First-principles data

fluorine incorporated in place of oxygen in an amorphous Ga-Zn-O network (Ga-to-Zn ratio of 2 to 1) by HISS (remark: a learned potential made the glass; not checked against measurements) => standard deviation over sites of the Fermi level, counted upwards from the conduction band minimum, at which the ion takes two electrons and parts into a neutral O vacancy and a distant ion (charge +1) 0.24 eV
Nb1 Si2 (No. 180), Hf_Si center, chemical-potential range limited by precipitation of the pure elements or by vacancies forming spontaneously, without other compounds as competing phases by optB86b-vdW on r2SCAN geometries (remark: not checked against measurements) => dissolution energy of Hf from bulk Hf (Nb-rich) 0.79 eV, dissolution energy of Hf from bulk Hf (Si-rich) 1.59 eV
Si0.5Ge0.5(100) fully covered by OH–Si–Ge–H dimers, with the adsorbates on alternating sides of the row, etch step (*GeH)(*Si)2Si(OH) + HF(g) → (*GeH)(*Si)2SiF + H2O(g) (HF replacing OH), Si site, nearest neighbors before the step: O 1.66 Å, Si 2.35 Å, Si 2.36 Å, Ge 2.47 Å, bond broken: 1.66 Å, cell area: 1.22 nm² by HSE06-D3(BJ)//r2SCAN+rVV10 (remark: not checked against measurements; one random arrangement of the alloy) => E_ads = E(surface + reactant) − E(surface) − E(reactant) -0.64 eV, E_rxn (non-interacting products minus non-interacting reactants) -0.35 eV, adsorbed product complex energy with respect to the isolated reactants -0.76 eV, E_des of the gaseous product 0.41 eV
Os2Al3 (I4/mmm), free-standing 0.99 nm diameter [110] nanowire, 25 atoms per repeat, as Al15Os10 by RPBE on rescaled r2SCAN geometries (remark: partly reconstructed from the ideal cut; functionals differ widely on its moments) => max. site magnetic moment 0.00 μB
gaseous InMe2(NH3), name: amminedimethylindium by binary-encounter-Bethe (BEB) theory on G0W0 levels//ωB97X-D3(BJ) (remark: not checked against measurements) => electron energy at the ionization cross section maximum 70 eV
interstitial C near the a-HfO2/a-In3GaZn2O8 interface, 0.9 Å into the amorphous In3GaZn2O8 from interface 2, bonded to 3 O at charge +4, bonded to 1 In + 2 O at charge +2, Fermi level at the VBM of amorphous In3GaZn2O8, against graphite by HSE06 (remark: one site in one model; not converged with the cell's size; not checked against measurements) => E^f (q = +2) -2.21 eV
metathesis reaction AlH(CH3)2 + SnCl4 → AlH(CH3)Cl + Sn(CH3)Cl3 in the gas phase by transition-state theory with Eckart tunneling on CCSD(T)//ωB97X-D3(BJ) (remark: not checked against measurements; overstated, as the saddle lies below the reactants; its basis overbinds saddles with such heavy atoms, so the barrier is probably too low) => log10 k at 100 °C (high-pressure limit, k in cm³ molecule⁻¹ s⁻¹) -15.4, log10 k at 200 °C (high-pressure limit, k in cm³ molecule⁻¹ s⁻¹) -15.3, log10 k at 300 °C (high-pressure limit, k in cm³ molecule⁻¹ s⁻¹) -15.2, log10 k at 400 °C (high-pressure limit, k in cm³ molecule⁻¹ s⁻¹) -15.0
corundum (Al2O3), Hf_Al-O_i pair, charge 0, spin 1/2, about C1 symmetry, nucleus: Al with 6 O at 1.84 to 2.00 Å, 1.84 Å from the atom with the most spin by HSE06 (remark: this charge is never the stable one) => ²⁷Al quadrupolar coupling constant 4.24 MHz, η 0.40, atomic spin population (Voronoi partitioning) -0.008 electrons, net s-electron spin within the atom's projector augmented-wave sphere -0.002 electrons, l = 1 component of the spin population in the atom's PAW sphere -0.003 electrons, d-projected spin magnetization within the atom's PAW sphere -0.001 electrons
2D NbOI2 (monolayer, NbOI2 prototype), +1% equibiaxial strain, opposite shifts of the cell's two metals, in-plane lattice fixed to the polar phase by PBEsol (remark: not checked against measurements) => energy referenced to the polar configuration 2.29 meV per 8-atom cell
Al1 Ir1 (No. 221), vacancy-assisted Ag migration, Ir-site substitutional–vacancy pair, vacancy also on the Ir site by r2SCAN (remark: this method missed its lab check; the ideal crystal is unstable in this method; an upper bound) => activation energy of diffusion at a fixed vacancy concentration 4.91 eV
clean (100)-oriented TiN surface, intact adsorbed HNEtMe, at a coverage of 0.86/nm² by r2SCAN on r2SCAN+rVV10 geometries => electron work function (EWF) with adsorbate 2.13 eV
reaction Ti(CH3)2Cp2* → Ti(cyclo[CCHCHCHCH])(CH3)2(Cp)* + H* on Si/Ti-terminated C54-TiSi2(131) (axes a < b < c) by harmonic transition-state theory on r2SCAN+rVV10//rev-vdW-DF2 (remark: the same calculation in rev-vdW-DF2 missed its lab check on barriers; an adsorbate's ring lies on the surface, and has nearly left its metal) => log10 of the site-normalized backward rate constant in s⁻¹ at unit coverages, 300 °C 6.1
layered hexagonal (held flat) GaN with Mg on 12.5% of the cation sites and Mo on 4.17% of the cation sites, stress-free, one quasi-random Ga40Mg6Mo2N48 cell by HSE06 on r2SCAN+rVV10 geometries (remark: not checked against measurements) => VBO vs. wurtzite phase, anion-site alignment 0.31 eV, LUMO level relative to the wurtzite phase's LUMO, aligned at the anions 0.19 eV
bixbyite In2O3 (No. 206), Tc_In center, In site with 6 O ligands, mean bond length 2.19 Å, net spin moment 1 μB when the charge is +3 and 2 μB when it is +2 by DD-r2SCAN => (3+/2+) CTL above the VBM 1.05 eV, (3+/2+) CTL below the CBM 2.47 eV
rock-salt MgO, B_Mg-N_O pair, charge +1, spin 1/2, about Cs symmetry, nucleus: B with 2 O at 1.41 Å, 1 N at 1.44 Å and 3 Mg at 2.43 to 2.47 Å, part of the defect, 1.44 Å from the atom with the most spin by HSE06 (remark: this charge is never the stable one) => CQ(¹¹B) 3.45 MHz, η 0.28, atomic spin population (Voronoi partitioning) -0.009 electrons, net s-electron spin within the atom's projector augmented-wave sphere -0.006 electrons, l = 1 component of the spin population in the atom's PAW sphere -0.017 electrons
gaseous Sc(OH)(OEt), name: ethoxo(hydroxo)scandium by ωB97M-V//ωB97X-D3(BJ) (remark: not checked against measurements) => adiabatic EA 0.65 eV
lithium-doped HfO2 in the polar Pca2_1 phase, Li on 6.25% of cation sites with compensating V_O on 4.69% of O sites, zero stress, one Hf30Li2O61 special quasirandom structure (SQS) by r2SCAN+rVV10 => mass per unit volume 9.942 g/cm3, effective polar vibrational mode frequency 278 cm^-1
InAs (F-43m) with Sn on 3.12% of the As sites (5.6×10²⁰ cm⁻³), periodic array of neutral dopants, at the undoped r2SCAN+rVV10 lattice, no spin-orbit coupling by LAK on r2SCAN geometries (remark: not checked against measurements) => depth of the Fermi level below the VBM (pristine host, same hole density, compensating jellium) 0.175 eV
perovskite KTaO3:Nb (2 Nb_Ta per 8 f.u.), single quasirandom supercell, fully relaxed at zero pressure, P4mm phase, pseudocubic lattice parameters a ≤ b ≤ c by LDA (remark: not checked against measurements) => a 3.956 Å, unit cell parameter b 3.956 Å, c-axis lattice constant 3.961 Å, formula unit volume Vfu 61.99 Å^3, mean angle subtended at a shared anion by adjacent octahedral cations 178.8 degrees
H_i in a-In-Sn-O (In:Sn = 5:1), model 5 (155 atoms/cell), Fermi level at EC, reservoir ½H2 by r2SCAN (remark: a learned potential made the glass; the activation energy is too high, to judge by measurements on In-Ga-Zn oxides) => sum of the lowest formation energy and the long-range migration barrier, charge +1 -0.43 eV
hydroxylated monoclinic HfO2 (001) facet with 7.6 μ-OH groups per nm², F atom (bonded to 2 Hf of the surface) of reacted MoF6 (split into F5MoO (with O from the slab, on Hf) and F (on Hf)), at a coverage of 0.95/nm² by r2SCAN+rVV10 (remark: other products may be lower) => distance from F to the nearest surface Hf atom 2.06 Å, length of the longest bond from fluorine to surface hafnium 2.16 Å, height z (z = 0 at the top heavy atom of the adsorbate-free surface) -0.2 Å
freestanding Hf0.5Zr0.5O2 membrane with (111) faces and 6 cation layers, derived from the polar oIII polymorph (Pca2_1), polar axis c, Hf and Zr in alternate planes, with 1 × (OH⁻ added on the positive face and H⁺ added on the negative face), doped with 1 Ti for Hf per 45 Å² cell, dopants in the outermost cation layer at the polarization's negative face by r2SCAN on r2SCAN+rVV10 geometries (remark: the same calculation in r2SCAN+rVV10 missed its lab check) => E_seg (vs. middle of the film, negative = favorable) -0.294 eV per Ti
low-k organosilicate glass (SiCOH) with a 1:1 CH3:Si ratio (Si22C22O33H66 supercell), reaction Si-O + CH3OH → Si-OCH3 + H-O of one molecule with one Si-O bond, scissile bond of 1.64 Å chosen to give a low-energy transition structure, attacked Si center bearing 3 O and 1 C, departing O 2-fold coordinated by Si with a bond angle of 127° by r2SCAN on r2SCAN+rVV10 geometries (remark: not checked against measurements; the glass is a bond-switching model) => E(pre-reaction complex) − E(empty glass) − E(free molecule) -0.29 eV
bare CoSi2(111), ending in a Si-Co-Si trilayer, I atom (in I3Ti; bonded to Ti, and to Co and Si of the surface) of reacted TiI4 (split into I3Ti (on Co and Si) and I (on Co and Si)), coverage 0.91 per nm² by r2SCAN ΔSCF on r2SCAN+rVV10 geometries (remark: its lab check passed, but had no case like this; other products may be lower) => binding energy of the I 3d5/2 photoemission line (zero at the Fermi level, calibrated using one measured line) 619.58 eV
a-InGaZnO4 (6.9 OH/nm²), band of the bend of OH bonded to Ga and In (the highest in wavenumber of 3 such; one mode per cell) at the reacting site before the step O-H* + O-SiH2(NEt2)* → (O)2SiH2* + HNEt2 (earlier: SiH2(NEt2)2 binds at O-H and loses NEt2 as HNEt2), in-plane cell area of 1.2 nm² by r2SCAN+rVV10 (remark: one small patch, and a learned potential made the glass) => fraction of the band's vibrational character from the assigned motion 65 %
Hf (No. 194), Rh_i center by PBEsol on r2SCAN geometries (remark: not checked against measurements) => solution energy of Rh relative to bulk Rh 1.22 eV
regular Si-Si bond near the SiO2/relaxed Si0.25Ge0.75(001) interface, 0.7 Å into the Si0.25Ge0.75 from interface 2, total charge 0, reaction: Si-Si + NH3 → Si-NH2 + H-Si by r2SCAN (remark: one path at one site in one model; an end point may not be fully relaxed; not checked against measurements) => relative energy of the transition state (zero: separated neutral site and NH3 gas molecule) 2.34 eV, energy change from the isolated neutral site and gaseous NH3 to the final state 0.23 eV
wurtzite AlN, O_N-Zn_Al pair, charge +1, spin 1/2, about Cs symmetry, nucleus: N with 3 Al at 1.91 Å and 1 Zn at 2.13 Å, with the most spin by HSE06 => l = 1 component of the spin population in the atom's PAW sphere 0.355 electrons
SiH3N(CH3)2 on MnP-type RhSi(011) (axes b < a < c), Si termination, precovered with 12.6 Si per nm², in-plane cell area 1.58 nm² by rev-vdW-DF2 (remark: this method missed its lab check on clean surfaces; an adsorbed state may be short-lived; it may split as it lands; the search may have missed a lower arrangement of the layer; it binds differently on the clean surface) => change in adsorption energy relative to the clean surface (positive = weaker binding) 0.92 eV
Ti (No. 194), unsupported 0.93-nm-thick nanosheet with (0001) faces, made, 4-atomic-layer-thick film by r2SCAN (remark: the relaxation wasn't fully converged; magnetic here, unlike the bulk, perhaps spuriously; functionals differ widely on its moments) => max. site magnetic moment 0.92 μB, minimum atomic magnetic moment m_min (negative when opposite to the largest moment) -0.20 μB, summed site magnetic moments Σm_i per 4-atom cell 1.44 μB
Al7 B1 N8 (No. 8), Au_i center, alloy with ordered site occupancies by G₀W₀@r2SCAN + r2SCAN relaxation energies (remark: a lower state may be missing; spin-orbit coupling matters here, and is left out; less sure for a partly filled d or f shell; the carriers may be the host's own; a charge may not be stable; the host's gap may be too narrow; not converged with the cell's size; not checked against measurements) => (2-/3-) CTL above the VBM 4.92 eV
CaMgSi2O6 glass, reaction Mg-O + HF → Mg-F + H-O of one molecule with one Mg-O bond, attack at Mg in 4-fold O coordination, breaking a typical 2.14 Å bond to O, which has 1 Si and 3 Mg nearest neighbors and bond angles of 88°, 116° and 133° with that bond by PBE0-D3(BJ) on r2SCAN+rVV10 geometries (remark: a learned potential made the glass) => computed electronic gap of the cell at k = 0 before the gas molecule enters 6.59 eV